First-principles data

According to harmonic transition-state theory on RPBE//rev-vdW-DF2, the reaction Rh(MeCp)* → Rh* + (MeCp)* on Rh(100) has a log10 of the reverse rate coefficient in s⁻¹ per surface site at 300 °C, for unit coverages of the reacting species of 8.5.

According to harmonic transition-state theory on RPBE//rev-vdW-DF2, the surface reaction H2O(ads) + Cl(ads) → HCl(ads) + OH(ads) on Mo(110) bearing 5.3 preadsorbed Cl per nm² (slab cell with a surface area of 1.12 nm²) (remark: an adsorbed state may be short-lived; the saddle has no imaginary mode on a rigid slab; the layer rearranges into a higher form than its reference, and a lower one may exist) has a log10 of the reverse rate coefficient in s⁻¹ per surface site at 300 °C, for unit coverages of the reacting species of 11.9.